First-principles data

r²SCAN run on TaCo [P4/mmm], on the lattice of TaPd finished: elastic constant C33 = -153.8 GPa, elastic constant C44 = 35.00 GPa, largest spin moment on one atom = 1.645 μB